First-principles data

Co adatom defect in free-standing monolayer MoTe2 (2H phase) by HSE06 hybrid DFT (remark: the same atoms are lower as another defect; not checked against measurements) -> binding energy of the free neutral atom to the sheet (positive if bound) 1.05 eV
intralayer interstitial Co in free-standing monolayer WS2 (2H phase) by HSE06 hybrid DFT (remark: the same atoms are lower as another defect; not checked against measurements) -> binding energy of the free neutral atom to the sheet (positive if bound) -3.02 eV
C adatom defect in free-standing monolayer MoS2 (2H phase) by rev-vdW-DF2 (remark: the same atoms are lower as another defect; not checked against measurements) -> binding energy of the free neutral atom to the sheet (positive if bound) 2.38 eV
interstitial vanadium inside the layer in free-standing monolayer 2H-WSe2 by HSE06 hybrid DFT (remark: the same atoms are lower as another defect; not checked against measurements) -> binding energy of the free neutral atom to the sheet (positive if bound) 0.47 eV
interstitial N inside the layer in free-standing monolayer 2H-MoSe2 by rev-vdW-DF2 (remark: the same atoms are lower as another defect; not checked against measurements) -> binding energy of the free neutral atom to the sheet (positive if bound) 2.44 eV